DFT results

Ga2In2La (No. 139) by DFT-r2SCAN -> 5p-projected electron count per In site in the occupied bands 1.9, In 5p-band center vs. EF (occupied states) -3.99 eV, 4s-projected electron count per Ga site in the occupied bands 1.1, Ga 4s-band center vs. EF (occupied states) -6.72 eV, 4p-projected electron count per Ga site in the occupied bands 2.2, Ga 4p-band center vs. EF (occupied states) -3.41 eV